Relaxed structures from a DFT study of As on Si's site at the Si core of the basal 90° Shockley partial in SiC (P63mc)

They can include metastable forms and reference structures, such as a clean host or a free molecule. Learned potentials proposed many of the starting structures, and made any amorphous part.

The defect in the dipole's cell (AsC448Si447, charge +1), relaxed in r2SCAN:
896
Lattice="19.5304 -20.1947 -1.4829 17.7455 20.1947 1.5496 0 0 12.3107" pbc="T T T"
C 7.011 -2.979 -0.085
Si 5.334 -2.253 -0.105
C 19.104 -17.97 -0.036
Si 20.904 -17.345 -0.037
C 20.984 -15.451 -0.012
C 15.689 -15.425 -0.015
Si 17.465 -14.801 -0.009
Si 22.777 -14.827 -0.005
C 17.499 -12.908 0.013
C 22.815 -12.921 0.022
Si 15.737 -12.275 0.014
Si 21.042 -12.287 0.02
Si 26.389 -12.316 0.045
C 10.428 -10.415 0.024
C 15.736 -10.397 0.033
C 21.052 -10.391 0.04
Si 13.963 -9.778 0.033
Si 19.272 -9.76 0.041
Si 24.619 -9.75 0.049
C 8.648 -7.951 0.005
Si 10.42 -7.355 0.038
C 31.813 -5.317 0.026
Si 6.935 -4.852 -0.033
Si 28.18 -4.583 0.036
C 33.736 -2.812 -0.008
C 28.169 -2.598 0.003
Si 31.971 -2.155 -0.025
C 26.399 -10.396 0.051
C 13.941 -7.9 0.052
C 19.25 -7.864 0.061
C 24.615 -7.831 0.064
C 29.973 -7.825 0.051
Si 15.696 -7.258 0.061
Si 21.021 -7.232 0.066
Si 26.399 -7.182 0.065
C 10.412 -5.507 0.062
C 15.644 -5.375 0.086
C 20.968 -5.339 0.088
C 26.383 -5.256 0.079
Si 12.138 -4.818 0.085
Si 17.391 -4.728 0.091
Si 22.736 -4.696 0.095
C 12.084 -2.934 0.133
C 17.277 -2.835 0.116
C 22.621 -2.799 0.125
Si 15.48 -2.219 0.126
Si 20.789 -2.188 0.12
Si 26.225 -2.105 0.12
C 20.576 -0.303 0.139
Si 18.765 0.323 0.13
Si 10.32 -2.407 0.157
C 15.254 -0.334 0.153
C 25.797 -0.239 0.243
Si 13.426 0.279 0.199
Si 24.008 0.376 0.183
C 9.897 -0.573 0.453
C 8.309 -0.558 1.1
C 29.627 -0.196 1.315
C 4.437 -2.875 1.446
Si 7.89 -2.391 1.441
Si 2.714 -2.214 1.449
C 2.932 -0.318 1.41
Si 4.761 0.293 1.363
Si 31.434 0.384 1.425
C 4.939 2.184 1.428
Si 6.779 2.768 1.437
Si 18.249 -17.332 1.505
C 23.657 -15.471 1.53
C 18.328 -15.441 1.526
Si 14.835 -14.777 1.528
Si 20.112 -14.812 1.531
C 14.855 -12.896 1.549
Si 7.766 -7.349 1.538
C 7.779 -5.494 1.521
C 31 -2.761 1.53
Si 34.672 -2.187 1.524
Si 29.214 -2.064 1.503
C 34.881 -0.292 1.488
Si 36.687 0.333 1.498
C 31.587 2.273 1.498
Si 33.367 2.884 1.511
Si 28.181 3.041 1.514
C 6.82 4.677 1.493
C 28.179 4.875 1.542
Si 29.952 5.457 1.537
Si 10.43 10.436 1.543
C 15.8 12.309 1.529
C 21.1 12.284 1.533
Si 17.585 12.931 1.527
Si 22.871 12.888 1.535
Si 12.243 12.972 1.528
C 17.645 14.824 1.505
C 22.908 14.764 1.51
Si 14.101 15.483 1.502
Si 19.436 15.452 1.499
C 19.555 17.349 1.468
Si 17.813 17.995 1.468
C 20.151 -12.913 1.554
C 25.488 -12.945 1.577
Si 13.092 -12.269 1.551
Si 18.384 -12.282 1.555
Si 23.713 -12.296 1.567
C 13.088 -10.405 1.568
C 18.388 -10.394 1.575
C 23.725 -10.389 1.583
Si 11.313 -9.804 1.566
Si 16.614 -9.764 1.576
Si 21.942 -9.756 1.583
Si 27.291 -9.749 1.594
C 11.302 -7.944 1.577
C 16.588 -7.875 1.597
C 21.928 -7.85 1.602
C 27.296 -7.819 1.601
Si 13.053 -7.297 1.593
Si 18.351 -7.243 1.603
Si 23.706 -7.212 1.607
Si 29.08 -7.176 1.589
C 13.019 -5.424 1.62
C 18.295 -5.355 1.626
C 23.666 -5.31 1.627
C 29.094 -5.236 1.576
Si 9.542 -4.916 1.602
Si 14.751 -4.752 1.63
Si 20.052 -4.715 1.631
Si 25.445 -4.652 1.63
Si 30.927 -4.665 1.563
C 10.51 2.085 1.649
C 21.248 2.23 1.646
C 26.427 2.426 1.638
Si 12.303 2.769 1.648
Si 17.698 2.838 1.641
Si 22.98 2.883 1.644
C 12.236 4.672 1.604
C 17.614 4.726 1.611
C 22.92 4.762 1.61
Si 8.627 5.287 1.561
Si 14.019 5.331 1.604
Si 19.376 5.366 1.607
Si 24.659 5.436 1.596
C 8.636 7.22 1.555
C 13.991 7.24 1.579
C 19.339 7.258 1.583
C 24.643 7.302 1.577
C 29.954 7.321 1.559
Si 12.204 7.864 1.57
Si 17.557 7.88 1.578
Si 22.867 7.897 1.579
Si 28.18 7.926 1.563
C 12.206 9.778 1.55
C 17.55 9.771 1.557
C 22.856 9.767 1.562
Si 15.776 10.407 1.551
Si 21.088 10.398 1.556
Si 26.397 10.383 1.566
C 9.557 -3.087 1.667
C 14.651 -2.859 1.662
C 19.933 -2.821 1.655
C 25.355 -2.744 1.667
Si 12.867 -2.26 1.682
Si 18.123 -2.202 1.656
Si 23.483 -2.16 1.668
C 17.919 -0.316 1.67
C 23.222 -0.278 1.722
Si 16.103 0.309 1.683
Si 21.411 0.34 1.684
C 15.937 2.202 1.651
C 12.577 -0.377 1.765
As 26.676 0.527 1.837
Si 10.704 0.186 1.892
Si 7.493 0.207 2.747
Si 28.955 0.559 2.831
C 5.62 -0.36 2.874
C 19.104 -17.97 3.042
Si 20.904 -17.345 3.041
Si 6.935 -4.852 3.045
C 7.011 -2.979 2.993
Si 5.334 -2.253 2.973
C 32.243 -0.264 2.982
Si 2.075 0.321 2.957
Si 34.046 0.349 3.023
C 7.685 2.105 2.967
C 2.241 2.213 2.98
C 34.206 2.239 3.048
C 28.994 2.384 3.041
Si 4.057 2.826 2.975
Si 30.777 2.946 3.044
Si 5.931 5.332 3.034
C 14.976 14.841 3.044
C 20.289 14.808 3.044
Si 22.071 15.423 3.04
Si 16.78 15.464 3.039
C 16.896 17.363 3.013
C 20.984 -15.451 3.066
C 15.689 -15.425 3.063
Si 17.465 -14.8 3.068
Si 22.777 -14.827 3.073
C 17.499 -12.908 3.09
C 22.815 -12.921 3.099
Si 15.737 -12.275 3.092
Si 21.042 -12.287 3.098
Si 26.389 -12.316 3.123
C 10.428 -10.415 3.102
C 15.736 -10.397 3.11
C 21.052 -10.391 3.117
C 26.399 -10.396 3.129
Si 13.963 -9.778 3.111
Si 19.272 -9.76 3.118
Si 24.619 -9.75 3.127
C 8.648 -7.951 3.083
C 13.941 -7.9 3.13
C 19.25 -7.864 3.138
C 24.616 -7.83 3.142
C 29.973 -7.825 3.129
Si 10.42 -7.355 3.116
Si 15.696 -7.258 3.139
Si 21.021 -7.232 3.144
Si 26.399 -7.182 3.144
C 10.412 -5.507 3.14
C 31.814 -5.317 3.105
Si 28.182 -4.586 3.114
C 33.737 -2.812 3.069
C 28.173 -2.603 3.081
Si 31.973 -2.155 3.056
Si 9.544 2.692 3.139
C 9.528 4.627 3.118
C 14.935 4.71 3.149
C 25.545 4.837 3.136
C 30.807 4.813 3.072
Si 11.32 5.296 3.133
Si 16.708 5.354 3.145
Si 22.027 5.385 3.146
Si 27.3 5.473 3.094
C 11.31 7.22 3.11
C 16.671 7.252 3.121
C 21.995 7.268 3.122
C 27.294 7.328 3.1
Si 9.53 7.864 3.095
Si 14.884 7.872 3.115
Si 20.218 7.885 3.119
Si 25.518 7.917 3.113
C 9.537 9.789 3.083
C 14.882 9.772 3.093
C 20.207 9.768 3.098
C 25.511 9.774 3.106
Si 13.105 10.415 3.087
Si 18.437 10.404 3.092
Si 23.737 10.388 3.098
C 13.127 12.329 3.069
C 18.457 12.299 3.069
C 23.739 12.26 3.079
Si 14.921 12.943 3.065
Si 20.234 12.919 3.068
C 15.644 -5.375 3.164
C 20.968 -5.339 3.166
C 26.384 -5.256 3.158
Si 12.138 -4.818 3.163
Si 17.391 -4.728 3.169
Si 22.736 -4.696 3.173
C 12.084 -2.934 3.211
C 17.277 -2.835 3.193
C 22.621 -2.799 3.202
Si 10.32 -2.407 3.234
Si 15.48 -2.219 3.203
Si 20.789 -2.189 3.197
Si 26.236 -2.105 3.213
C 15.254 -0.334 3.231
C 20.575 -0.304 3.217
Si 18.765 0.323 3.207
C 13.245 2.171 3.2
C 18.604 2.215 3.183
C 23.867 2.262 3.189
Si 15.017 2.818 3.184
Si 20.352 2.853 3.18
Si 25.557 2.986 3.191
C 20.275 4.738 3.151
Si 13.426 0.279 3.277
Si 24.037 0.378 3.275
C 25.854 -0.227 3.396
C 9.897 -0.573 3.53
C 8.309 -0.558 4.178
C 29.624 -0.199 4.396
Si 4.76 0.293 4.441
C 4.437 -2.875 4.524
Si 7.89 -2.391 4.519
Si 2.714 -2.214 4.527
C 2.932 -0.318 4.487
Si 31.433 0.389 4.51
C 4.939 2.184 4.506
Si 6.779 2.768 4.515
C 19.555 17.349 4.545
Si 17.813 17.995 4.546
C 18.007 19.891 4.52
Si 18.248 -17.332 4.583
C 23.657 -15.471 4.608
C 18.328 -15.441 4.603
Si 14.835 -14.774 4.606
Si 20.112 -14.812 4.608
C 14.857 -12.894 4.627
C 20.151 -12.913 4.632
Si 13.092 -12.27 4.629
Si 18.384 -12.282 4.633
Si 23.713 -12.296 4.644
C 13.088 -10.405 4.646
Si 11.313 -9.804 4.644
Si 7.766 -7.349 4.616
C 7.779 -5.494 4.598
Si 30.927 -4.664 4.641
C 31 -2.76 4.608
Si 34.673 -2.187 4.602
Si 29.212 -2.066 4.584
C 34.882 -0.292 4.567
Si 36.688 0.333 4.577
C 31.586 2.275 4.576
Si 33.366 2.884 4.589
Si 28.163 3.027 4.615
C 6.82 4.677 4.571
C 28.178 4.868 4.618
Si 8.627 5.287 4.638
Si 29.949 5.454 4.619
C 8.636 7.22 4.633
C 29.953 7.32 4.636
Si 12.204 7.864 4.647
Si 28.18 7.925 4.641
C 12.206 9.778 4.628
C 17.55 9.771 4.634
C 22.856 9.767 4.64
Si 10.43 10.436 4.621
Si 15.776 10.407 4.628
Si 21.088 10.398 4.633
Si 26.397 10.383 4.644
C 15.8 12.31 4.607
C 21.099 12.284 4.611
Si 17.585 12.931 4.604
Si 22.871 12.888 4.612
Si 12.243 12.972 4.606
C 17.645 14.824 4.582
C 22.908 14.764 4.588
Si 14.102 15.483 4.58
Si 19.436 15.452 4.577
C 25.488 -12.945 4.654
C 18.388 -10.394 4.653
C 23.725 -10.389 4.661
Si 16.614 -9.764 4.654
Si 21.942 -9.756 4.661
Si 27.291 -9.749 4.672
C 11.302 -7.944 4.655
C 16.588 -7.875 4.674
C 21.928 -7.851 4.68
C 27.296 -7.819 4.679
Si 13.053 -7.297 4.671
Si 18.351 -7.243 4.681
Si 23.706 -7.212 4.685
Si 29.08 -7.175 4.667
C 13.019 -5.424 4.698
C 18.294 -5.355 4.703
C 23.665 -5.31 4.705
C 29.093 -5.236 4.655
Si 9.542 -4.916 4.68
Si 14.751 -4.752 4.707
Si 20.052 -4.715 4.709
Si 25.444 -4.651 4.709
C 9.557 -3.087 4.745
C 14.651 -2.86 4.74
C 19.934 -2.821 4.733
C 25.352 -2.744 4.745
Si 18.123 -2.202 4.734
Si 23.482 -2.161 4.746
C 17.919 -0.317 4.747
C 10.51 2.085 4.726
C 15.937 2.202 4.728
C 21.248 2.229 4.723
C 26.43 2.39 4.717
Si 12.303 2.769 4.725
Si 17.698 2.838 4.718
Si 22.981 2.88 4.726
C 12.236 4.672 4.682
C 17.614 4.726 4.689
C 22.92 4.761 4.688
Si 14.019 5.331 4.681
Si 19.376 5.366 4.685
Si 24.659 5.437 4.676
C 13.991 7.24 4.656
C 19.339 7.258 4.661
C 24.642 7.303 4.655
Si 17.557 7.88 4.656
Si 22.867 7.897 4.657
Si 12.867 -2.26 4.76
C 12.577 -0.377 4.842
C 23.224 -0.28 4.795
Si 16.104 0.309 4.761
Si 21.415 0.339 4.759
Si 10.704 0.186 4.97
Si 26.634 0.555 4.991
Si 7.493 0.207 5.824
Si 28.838 0.554 5.903
C 5.62 -0.36 5.952
Si 2.075 0.321 6.035
C 7.685 2.105 6.045
C 19.104 -17.97 6.119
Si 20.903 -17.345 6.119
C 20.984 -15.451 6.143
C 15.689 -15.425 6.14
Si 17.465 -14.8 6.146
Si 6.935 -4.852 6.122
C 7.011 -2.979 6.071
C 33.737 -2.812 6.147
Si 5.334 -2.253 6.051
Si 31.971 -2.154 6.134
C 32.239 -0.265 6.06
Si 34.043 0.349 6.101
C 2.241 2.213 6.058
C 34.206 2.239 6.125
C 29.012 2.398 6.123
Si 4.057 2.826 6.053
Si 30.772 2.948 6.126
Si 5.931 5.332 6.111
C 13.127 12.329 6.147
C 18.457 12.299 6.147
Si 14.921 12.943 6.143
Si 20.234 12.919 6.145
C 14.976 14.841 6.122
C 20.289 14.808 6.121
Si 22.071 15.423 6.118
Si 16.78 15.464 6.117
C 16.896 17.363 6.091
Si 22.777 -14.827 6.15
C 17.499 -12.908 6.168
C 22.815 -12.921 6.177
Si 15.737 -12.275 6.169
Si 21.042 -12.287 6.175
Si 26.389 -12.316 6.201
C 10.428 -10.415 6.179
C 15.736 -10.397 6.188
C 21.052 -10.391 6.195
C 26.399 -10.396 6.207
Si 13.963 -9.778 6.189
Si 19.272 -9.76 6.196
Si 24.619 -9.749 6.204
C 8.648 -7.951 6.161
C 13.941 -7.9 6.207
C 19.25 -7.864 6.216
C 24.616 -7.831 6.22
C 29.973 -7.825 6.207
Si 10.42 -7.355 6.193
Si 15.696 -7.258 6.216
Si 21.021 -7.232 6.222
Si 26.399 -7.181 6.221
C 10.412 -5.507 6.217
C 15.644 -5.375 6.241
C 20.968 -5.339 6.243
C 26.383 -5.256 6.235
C 31.813 -5.317 6.183
Si 12.138 -4.818 6.241
Si 17.391 -4.728 6.247
Si 28.18 -4.581 6.192
C 28.17 -2.6 6.158
Si 9.544 2.692 6.217
C 9.528 4.627 6.196
C 14.935 4.71 6.227
C 20.275 4.738 6.228
C 25.545 4.833 6.214
C 30.813 4.817 6.15
Si 11.32 5.296 6.211
Si 16.707 5.354 6.223
Si 22.027 5.384 6.223
Si 27.299 5.47 6.171
C 11.31 7.22 6.188
C 16.671 7.252 6.198
C 21.995 7.268 6.199
C 27.295 7.327 6.177
Si 9.531 7.864 6.172
Si 14.884 7.872 6.192
Si 20.218 7.885 6.196
Si 25.519 7.916 6.191
C 9.537 9.789 6.161
C 14.882 9.772 6.171
C 20.207 9.768 6.176
C 25.511 9.774 6.184
Si 13.105 10.415 6.164
Si 18.437 10.404 6.17
Si 23.737 10.388 6.176
C 23.739 12.26 6.156
Si 22.736 -4.696 6.25
C 12.084 -2.934 6.289
C 17.276 -2.835 6.271
C 22.62 -2.8 6.279
Si 10.32 -2.407 6.312
Si 15.479 -2.219 6.281
Si 20.79 -2.188 6.274
Si 26.226 -2.081 6.289
C 15.254 -0.334 6.308
C 20.577 -0.304 6.292
Si 18.766 0.323 6.284
C 13.245 2.171 6.277
C 18.604 2.215 6.261
C 23.866 2.26 6.268
Si 15.017 2.818 6.262
Si 20.353 2.853 6.258
Si 25.564 2.975 6.257
Si 13.426 0.279 6.354
Si 24.041 0.37 6.352
C 25.836 -0.224 6.458
C 9.897 -0.573 6.608
C 8.309 -0.558 7.255
C 29.624 -0.195 7.464
Si 4.761 0.293 7.519
C 4.437 -2.875 7.602
Si 7.89 -2.391 7.596
Si 2.714 -2.214 7.604
C 2.932 -0.318 7.565
C 34.88 -0.292 7.644
Si 31.416 0.387 7.585
C 4.939 2.184 7.583
Si 6.779 2.768 7.593
C 6.82 4.677 7.649
C 19.555 17.349 7.623
Si 17.813 17.995 7.624
C 18.008 19.891 7.598
Si 18.248 -17.332 7.661
C 23.657 -15.471 7.685
C 18.328 -15.441 7.681
Si 14.835 -14.775 7.683
Si 20.112 -14.812 7.686
C 14.857 -12.894 7.705
C 20.151 -12.913 7.71
C 25.488 -12.945 7.732
Si 13.093 -12.269 7.706
Si 18.384 -12.282 7.711
Si 23.713 -12.296 7.722
C 13.088 -10.405 7.723
C 18.388 -10.394 7.731
C 23.725 -10.389 7.739
Si 11.313 -9.805 7.721
Si 16.614 -9.764 7.732
Si 21.942 -9.756 7.738
Si 27.291 -9.749 7.749
C 11.302 -7.945 7.732
Si 7.766 -7.349 7.693
Si 13.053 -7.297 7.748
Si 29.08 -7.174 7.745
C 7.779 -5.494 7.676
C 29.093 -5.235 7.732
Si 30.926 -4.662 7.718
C 30.999 -2.759 7.685
Si 34.672 -2.186 7.68
Si 29.211 -2.054 7.658
Si 36.687 0.333 7.654
C 31.588 2.275 7.654
Si 33.364 2.883 7.667
Si 28.167 3.025 7.684
C 28.179 4.87 7.697
Si 8.627 5.287 7.716
Si 29.95 5.454 7.695
C 8.636 7.22 7.71
C 13.991 7.24 7.734
C 19.339 7.258 7.738
C 24.642 7.302 7.733
C 29.954 7.32 7.714
Si 12.204 7.864 7.725
Si 17.557 7.88 7.734
Si 22.867 7.897 7.734
Si 28.18 7.924 7.718
C 12.206 9.778 7.706
C 17.55 9.771 7.712
C 22.856 9.767 7.718
Si 10.43 10.437 7.699
Si 15.776 10.407 7.706
Si 21.088 10.398 7.711
Si 26.397 10.382 7.721
C 15.8 12.31 7.685
C 21.1 12.284 7.689
Si 17.585 12.931 7.682
Si 22.871 12.888 7.69
Si 12.243 12.972 7.684
C 17.645 14.824 7.66
C 22.908 14.764 7.666
Si 14.101 15.483 7.658
Si 19.436 15.452 7.655
C 16.588 -7.875 7.752
C 21.928 -7.851 7.757
C 27.296 -7.819 7.756
Si 18.351 -7.243 7.758
Si 23.706 -7.212 7.762
C 13.019 -5.424 7.775
C 18.294 -5.355 7.781
C 23.665 -5.311 7.782
Si 9.542 -4.916 7.758
Si 14.751 -4.752 7.785
Si 20.052 -4.715 7.786
Si 25.444 -4.65 7.785
C 9.557 -3.087 7.822
C 14.651 -2.859 7.817
C 19.933 -2.822 7.81
C 25.35 -2.748 7.822
Si 12.867 -2.26 7.837
Si 18.123 -2.202 7.811
Si 23.483 -2.159 7.823
C 17.919 -0.317 7.824
Si 16.103 0.309 7.838
Si 21.413 0.339 7.836
C 10.51 2.085 7.804
C 15.937 2.202 7.806
C 21.247 2.229 7.801
C 26.431 2.389 7.792
Si 12.303 2.769 7.803
Si 17.698 2.838 7.795
Si 22.981 2.879 7.8
C 12.236 4.672 7.76
C 17.614 4.726 7.767
C 22.92 4.761 7.765
Si 14.019 5.331 7.759
Si 19.376 5.366 7.762
Si 24.66 5.435 7.752
C 12.577 -0.377 7.92
C 23.216 -0.28 7.874
Si 10.704 0.186 8.048
Si 26.623 0.544 8.037
Si 7.493 0.207 8.902
C 5.62 -0.36 9.029
Si 28.834 0.55 8.965
C 7.011 -2.979 9.148
Si 5.334 -2.253 9.128
C 32.237 -0.264 9.135
Si 2.075 0.321 9.113
C 7.685 2.105 9.122
C 2.241 2.213 9.136
Si 4.057 2.826 9.13
C 19.104 -17.97 9.197
Si 20.903 -17.345 9.196
C 20.984 -15.451 9.221
C 15.689 -15.425 9.218
Si 17.465 -14.801 9.223
Si 22.777 -14.827 9.228
C 17.499 -12.908 9.245
Si 15.737 -12.275 9.247
C 8.648 -7.951 9.238
Si 6.935 -4.852 9.2
C 33.736 -2.812 9.225
C 28.168 -2.601 9.235
Si 31.97 -2.152 9.21
Si 34.039 0.349 9.178
C 34.206 2.239 9.203
C 29.01 2.395 9.198
Si 30.77 2.946 9.2
C 30.812 4.817 9.227
Si 5.931 5.332 9.189
Si 27.299 5.47 9.246
Si 9.53 7.864 9.25
C 9.537 9.789 9.238
C 14.882 9.772 9.248
Si 13.105 10.416 9.242
Si 18.437 10.404 9.247
C 13.127 12.329 9.225
C 18.457 12.299 9.225
C 23.739 12.26 9.234
Si 14.921 12.943 9.22
Si 20.234 12.919 9.223
C 14.976 14.841 9.2
C 20.289 14.807 9.199
Si 22.071 15.423 9.196
Si 16.78 15.465 9.195
C 16.896 17.363 9.169
C 22.815 -12.921 9.255
Si 21.042 -12.287 9.253
Si 26.389 -12.316 9.278
C 10.428 -10.415 9.257
C 15.736 -10.397 9.266
C 21.052 -10.391 9.273
C 26.399 -10.396 9.284
Si 13.963 -9.777 9.266
Si 19.272 -9.76 9.274
Si 24.619 -9.75 9.282
C 13.941 -7.9 9.285
C 19.25 -7.864 9.294
C 24.615 -7.831 9.297
C 29.973 -7.824 9.284
Si 10.42 -7.355 9.271
Si 15.696 -7.258 9.294
Si 21.021 -7.232 9.299
Si 26.399 -7.181 9.298
C 10.412 -5.507 9.295
C 15.644 -5.375 9.319
C 20.967 -5.34 9.321
C 26.383 -5.257 9.312
C 31.813 -5.317 9.26
Si 12.138 -4.818 9.318
Si 17.391 -4.728 9.324
Si 22.735 -4.696 9.327
Si 28.179 -4.58 9.269
C 17.277 -2.835 9.348
C 18.603 2.215 9.338
C 23.865 2.26 9.345
Si 9.544 2.692 9.294
Si 15.017 2.818 9.339
Si 20.351 2.853 9.334
Si 25.566 2.974 9.325
C 9.528 4.627 9.274
C 14.935 4.71 9.304
C 20.274 4.738 9.306
C 25.545 4.832 9.291
Si 11.32 5.296 9.289
Si 16.708 5.354 9.3
Si 22.026 5.384 9.299
C 11.31 7.22 9.266
C 16.671 7.252 9.276
C 21.995 7.268 9.277
C 27.294 7.327 9.255
Si 14.884 7.872 9.27
Si 20.218 7.885 9.274
Si 25.519 7.916 9.268
C 20.207 9.768 9.253
C 25.511 9.774 9.261
Si 23.737 10.388 9.254
C 12.084 -2.934 9.366
C 22.618 -2.801 9.356
Si 10.32 -2.407 9.39
Si 15.48 -2.219 9.358
Si 20.788 -2.188 9.351
Si 26.225 -2.081 9.36
C 15.255 -0.334 9.386
C 20.571 -0.304 9.369
Si 13.426 0.279 9.432
Si 18.764 0.323 9.361
Si 24.038 0.371 9.424
C 13.245 2.171 9.355
C 25.835 -0.224 9.528
C 9.897 -0.573 9.686
C 8.309 -0.558 10.333
C 29.618 -0.193 10.543
C 2.932 -0.318 10.643
Si 4.761 0.293 10.596
Si 18.248 -17.332 10.738
C 4.437 -2.875 10.679
Si 7.89 -2.391 10.674
Si 2.714 -2.214 10.682
Si 29.21 -2.054 10.732
C 34.88 -0.292 10.721
Si 36.687 0.333 10.732
Si 31.414 0.387 10.658
C 4.939 2.184 10.661
C 31.587 2.274 10.731
Si 6.779 2.768 10.67
Si 33.364 2.883 10.743
C 6.82 4.677 10.726
C 17.645 14.824 10.738
C 22.908 14.764 10.743
Si 14.101 15.483 10.735
Si 19.436 15.452 10.733
C 19.555 17.349 10.701
Si 17.813 17.995 10.702
C 18.007 19.891 10.675
C 23.657 -15.471 10.763
C 18.328 -15.441 10.759
Si 14.836 -14.775 10.76
Si 20.112 -14.812 10.764
C 14.856 -12.894 10.782
C 20.151 -12.913 10.787
C 25.488 -12.945 10.809
Si 13.093 -12.269 10.783
Si 18.384 -12.282 10.788
Si 23.713 -12.296 10.8
C 13.088 -10.405 10.801
C 18.388 -10.394 10.808
C 23.725 -10.389 10.816
Si 11.313 -9.804 10.799
Si 16.614 -9.764 10.809
Si 21.942 -9.756 10.816
Si 27.291 -9.749 10.827
C 11.302 -7.944 10.81
C 16.588 -7.875 10.83
C 21.927 -7.851 10.835
C 27.296 -7.819 10.834
Si 7.766 -7.349 10.771
Si 13.054 -7.297 10.826
Si 18.351 -7.243 10.836
Si 23.705 -7.213 10.839
Si 29.08 -7.174 10.822
C 7.779 -5.494 10.754
C 29.092 -5.235 10.809
Si 9.542 -4.916 10.835
Si 30.926 -4.663 10.795
C 30.998 -2.759 10.762
Si 34.672 -2.187 10.757
Si 28.169 3.026 10.755
C 12.236 4.672 10.837
C 17.614 4.726 10.844
C 22.919 4.762 10.843
C 28.179 4.87 10.774
Si 8.627 5.287 10.794
Si 14.019 5.331 10.837
Si 19.376 5.366 10.84
Si 24.659 5.435 10.826
Si 29.95 5.454 10.771
C 8.636 7.22 10.788
C 13.991 7.24 10.812
C 19.339 7.258 10.816
C 24.642 7.302 10.811
C 29.954 7.32 10.792
Si 12.204 7.864 10.803
Si 17.557 7.88 10.811
Si 22.867 7.897 10.812
Si 28.18 7.925 10.795
C 12.206 9.778 10.783
C 17.55 9.771 10.79
C 22.856 9.767 10.795
Si 10.43 10.437 10.776
Si 15.776 10.407 10.784
Si 21.088 10.398 10.789
Si 26.397 10.382 10.799
C 15.8 12.309 10.763
C 21.1 12.284 10.766
Si 17.585 12.931 10.76
Si 22.871 12.888 10.768
Si 12.243 12.973 10.761
C 13.019 -5.424 10.853
C 18.294 -5.355 10.859
C 23.664 -5.311 10.86
Si 14.751 -4.752 10.863
Si 20.052 -4.715 10.864
Si 25.443 -4.653 10.86
C 9.557 -3.087 10.9
C 14.651 -2.859 10.895
C 19.934 -2.821 10.888
C 25.347 -2.75 10.895
Si 12.867 -2.26 10.915
Si 18.123 -2.202 10.889
Si 23.479 -2.161 10.898
C 17.919 -0.316 10.903
C 23.208 -0.281 10.945
Si 16.104 0.309 10.916
Si 21.406 0.339 10.911
C 10.51 2.085 10.882
C 15.937 2.202 10.884
C 21.245 2.23 10.878
C 26.432 2.388 10.866
Si 12.303 2.769 10.881
Si 17.698 2.838 10.873
Si 22.978 2.881 10.872
C 12.577 -0.377 10.997
Si 10.704 0.186 11.125
Si 26.625 0.546 11.087
Si 7.493 0.207 11.98
Si 28.836 0.55 12.045
C 5.62 -0.36 12.107
C 32.238 -0.266 12.209
Si 2.075 0.321 12.19
C 7.685 2.105 12.2
C 2.241 2.213 12.213
Si 4.057 2.826 12.208
C 16.896 17.363 12.246
Si 34.042 0.349 12.254
C 34.206 2.239 12.28
C 29.009 2.395 12.275
Si 30.773 2.946 12.275
C 30.812 4.816 12.305
Si 5.931 5.332 12.266
Si 27.3 5.472 12.321
C 11.31 7.22 12.343
C 27.294 7.327 12.333
Si 9.53 7.864 12.327
Si 14.884 7.872 12.348
Si 25.518 7.916 12.345
C 9.537 9.789 12.316
C 14.882 9.772 12.326
C 20.207 9.768 12.331
C 25.511 9.774 12.339
Si 13.105 10.415 12.32
Si 18.437 10.404 12.325
Si 23.737 10.388 12.331
C 13.127 12.329 12.302
C 18.457 12.299 12.302
C 23.739 12.26 12.312
Si 14.921 12.943 12.298
Si 20.234 12.919 12.301
C 14.976 14.841 12.277
C 20.289 14.807 12.277
Si 22.071 15.423 12.273
Si 16.78 15.464 12.272
C 13.245 2.171 12.433
C 18.604 2.215 12.417
C 23.861 2.262 12.421
Si 9.544 2.692 12.372
Si 15.017 2.818 12.417
Si 20.352 2.853 12.412
Si 25.555 2.979 12.387
C 9.528 4.627 12.351
C 14.935 4.71 12.382
C 20.274 4.738 12.384
C 25.545 4.832 12.369
Si 11.32 5.296 12.366
Si 16.708 5.354 12.378
Si 22.026 5.385 12.377
C 16.671 7.252 12.354
C 21.995 7.268 12.355
Si 20.218 7.885 12.352
C 18.007 19.891 13.752
